| Compound | Symmetry | Functional | Result |
|---|---|---|---|
| Cu2NaO12Ta4 | No. 71 | DFT-HSE06 | magnetic moment 0.05 μB/atom |
| LuHf2Pt3Sn2Bi | C2221 | DFT-r2SCAN | volume 22.2 Å³/atom |
| Be31InPTe31 | No. 1 | DFT-r2SCAN | density 4.98 g/cm³; energy above competing phases 11 meV/atom; cohesive energy 3.48 eV/atom |
| Bi2Na3O6 | No. 3 | DFT-r2SCAN | density 6.04 g/cm³; energy above competing phases 49 meV/atom; cohesive energy 3.62 eV/atom |